DFT results

Compound	Symmetry	Functional	Result
Sr2RhBiN	P4/mmm	r²SCAN+rVV10	nearest neighbours (Rh–N) 1.87 Å; nearest neighbours (Sr–N) 2.84 Å; nearest neighbours (Sr–Bi) 3.41 Å
CsBiZn2Br8	R-3	r²SCAN shifted to the HSE06 gap + spin-orbit coupling	computed onset above band gap 0.08 eV; onset of direct absorption at 10 per μm 3.26 eV; direct absorption at 589 nm 0.00 per μm; efficiency of an ideal solar cell 0.5 μm thick by direct absorption 8.4 %
VMoS4	P-6m2	r²SCAN+rVV10	electrons per atom (filled shells, V 3d) 3.8; band centre from the Fermi level (filled shells, V 3d) -2.86 eV; electrons per atom (filled shells, Mo 4d) 5.1; band centre from the Fermi level (filled shells, Mo 4d) -3.48 eV; electrons per atom (filled shells, S 3p) 4.3; band centre from the Fermi level (filled shells, S 3p) -3.58 eV
CePd2GeSi	I4mm	DFT-r2SCAN	mean Bader charge (Ce) 1.60 e; mean Bader charge (Pd) -0.69 e; mean Bader charge (Ge) -0.37 e; mean Bader charge (Si) 0.15 e